Simulation summary

According to PET-MAD-S 1.6 (machine-learned potential), trigonal Ga2AlN3 (P3m1, trigonal) (remark: without LO-TO splitting) has a top zone-centre optical mode of 762 1/cm.

At the DFT-PBE level, a sheet of In5GaTe4Se2 (+3% biaxial strain in its plane) shows an ionization potential of 5.41 eV.